DFT results

LuReC2 (No. 194) by DFT-r2SCAN => shear modulus 181 GPa, Young's modulus 444 GPa